neutral complex [Sr(NO3)(OH)(H2O)6] in water, distorted dodecahedral, singlet, ligand bound by 1 O; ligand, in any protonation state: nitrate | ωB97M-V/SMD//B3LYP-D4 with no outer waters | Sr charge in Knizia's intrinsic atomic orbital scheme: 1.80 e | IAO fragment charge of the NO3 ligand: -0.90 e | IAO charge per coordinated H2O (avg.): -0.05 e | net IAO charge on coordinated hydroxide: -0.60 e | max q_IAO(H): 0.428 e